{"compound": "ZrPd2Al5", "space_group": "I4/mmm", "method": "DFT (r2SCAN)", "rigidity modulus [GPa]": 83.5, "modulus of elasticity in tension [GPa]": 206, "Poisson ratio": 0.24, "density ρ [g/cm³]": 5.78, "bulk modulus of elasticity [GPa]": 130, "universal anisotropy index A^U": 0.07}
{"compound": "GaCoMg", "space_group": "Pmmm", "method": "DFT (r2SCAN)", "average Bader volume per Mg atom [Å3]": 7.5, "average Bader volume per Co atom [Å3]": 21.6, "average Bader volume per Ga atom [Å3]": 20.2}
{"compound": "CrMgB4", "space_group": "I-4m2", "method": "DFT (r2SCAN)", "ε″ (interband, 0.5 eV)": 47, "ε″ (interband, 0.75 eV)": 22, "ε″ (interband, 1 eV)": 17, "ε″ (interband, 1.25 eV)": 14, "ε″ (interband, 1.5 eV)": 11, "ε″ (interband, 2 eV)": 12}
{"compound": "RuGd2Li", "space_group": "Fm-3m", "method": "DFT (r2SCAN)", "ε″ (interband, 0.5 eV)": 42, "ε″ (interband, 0.75 eV)": 34, "ε″ (interband, 1 eV)": 30, "ε″ (interband, 1.25 eV)": 20, "ε″ (interband, 1.5 eV)": 15, "ε″ (interband, 2 eV)": 16}
{"compound": "NiMg2Cl6", "space_group": "C2/m", "method": "r2SCAN+U+rVV10", "in-plane electron effective mass [m_e]": 4.6, "conduction-band density-of-states effective mass [m_e]": 12, "effective conduction band density of states (300 K) [cm⁻³]": 1.1e+21, "energy distance to the next-lowest conduction band with the same spin orientation [eV]": 0.02, "effective mass of holes [m_e]": 2.2, "hole effective mass parallel to the layers [m_e]": 1.5}
{"compound": "MgSi16O32", "space_group": "P2/m", "method": "DFT (r2SCAN)", "mean Bader charge on magnesium atoms [e]": 0.21, "mean Bader charge on silicon atoms [e]": 3.37, "mean Bader charge on oxygen atoms [e]": -1.69}
{"compound": "PtPd2P", "space_group": "Pnma", "method": "DFT (r2SCAN)", "average Bader volume per Pd atom [Å3]": 15.0, "average Bader volume per Pt atom [Å3]": 18.1, "average Bader volume per P atom [Å3]": 11.3}
{"compound": "La4AgAu3", "space_group": "Pmm2", "method": "DFT (r2SCAN)", "ε″ (interband, 0.5 eV)": 77, "ε″ (interband, 0.75 eV)": 46, "ε″ (interband, 1 eV)": 34, "ε″ (interband, 1.25 eV)": 28, "ε″ (interband, 1.5 eV)": 20, "ε″ (interband, 2 eV)": 11}
{"compound": "UNi2SiC", "space_group": "Cmcm", "method": "DFT (r2SCAN)", "size of the spin moment per uranium atom with spin-orbit interaction included [μ_B]": 1.30}
{"compound": "SnIn3Tl3I8", "space_group": "R-3m", "method": "r2SCAN+rVV10", "Sn 5s electron count per atom (filled states)": 2.0, "tin 5s band centre (filled states only, valence band top at zero) [eV]": -5.93, "Sn 5p electron count per atom (filled states)": 1.6, "I 5p electron count per atom (filled states)": 5.2, "iodine 5p band centre (filled states only, valence band top at zero) [eV]": -2.43}
{"compound": "Al8Mg3Sr", "space_group": "P3m1", "method": "DFT (r2SCAN)", "CIELAB lightness": 90, "color coordinate a*": 1, "CIE b*": -1, "C*": 1}
{"compound": "SrYRh2", "space_group": "P4/mmm", "method": "DFT (r2SCAN)", "ΔH_f [eV per atom]": -0.50}
{"compound": "CrGaIn2Cl6", "space_group": "R-3", "method": "r2SCAN+U+rVV10", "energy above hull (E_hull) [meV per atom]": 78, "density ρ [g/cm³]": 3.61}
{"compound": "Ga2In2La", "space_group": "I4/mmm", "method": "DFT (r2SCAN)", "real part of the dielectric function at 633 nm": -1.9, "dielectric loss factor ε″ at 633 nm wavelength": 22}
{"compound": "ordered Hf0.8Ti0.2Ru", "space_group": "P4/mmm", "method": "DFT (r2SCAN)", "Hf 5d PDOS at E_F (states/eV/Hf atom)": 0.16, "Ti 3d PDOS at E_F (states/eV/Ti atom)": 0.29, "Ru 4d PDOS at E_F (states/eV/Ru atom)": 0.11}
{"compound": "Ni2Sc2Y", "space_group": "P4/mbm", "method": "DFT (r2SCAN)", "volume [A^3/atom]": 19.1}
{"compound": "Al2Ir2MnCrTi2", "space_group": "P-4m2", "method": "DFT (r2SCAN)", "rigidity modulus [GPa]": 130, "modulus of elasticity in tension [GPa]": 321, "Poisson ratio": 0.24, "density ρ [g/cm³]": 9.61, "bulk modulus of elasticity [GPa]": 202, "universal anisotropy index A^U": 0.13}
{"compound": "CdSrBaSbP", "space_group": "Cmc2_1", "method": "r2SCAN+SOC", "SOC-induced valence-band spin splitting [meV]": 0.00, "linear-in-k valence-band spin-splitting parameter [eV Å]": 0.21, "spin splitting of the conduction band [meV]": 0.00, "linear spin-splitting coefficient of the conduction band [eV Å]": 0.18}
{"compound": "PbCsAsCl6", "space_group": "P312", "method": "r2SCAN+rVV10", "m* of holes parallel to the (001) plane [m_e]": 14, "c-axis hole effective mass [m_e]": 7.2}
{"compound": "HfNiBaS3", "space_group": "Cmcm", "method": "DFT (r2SCAN)", "S 3p-band center vs. E_F (occupied states) [eV]": -4.79}
{"compound": "RuCs3F6", "space_group": "C2/m", "method": "hybrid DFT (HSE06)", "calculated E_gap [eV]": 2.76}
{"compound": "In3Au2Ca2", "space_group": "C2/m", "method": "DFT (r2SCAN)", "stiffness coefficient c11 [GPa]": 82.8, "stiffness coefficient c12 [GPa]": 49.5, "stiffness coefficient c13 [GPa]": 43.2, "stiffness coefficient c22 [GPa]": 95.3, "stiffness coefficient c23 [GPa]": 51.5, "stiffness coefficient c33 [GPa]": 83.1}
{"compound": "RhTa6Sb", "space_group": "Pm-3", "method": "DFT (r2SCAN)", "ε″ (interband, 3 eV)": 18, "ε″ (interband, 5 eV)": 13}
{"compound": "CrRb3Br6", "space_group": "R-3c", "method": "r2SCAN+U+rVV10", "m* of holes parallel to the (001) plane [m_e]": 5.2, "c-axis hole effective mass [m_e]": 2.8}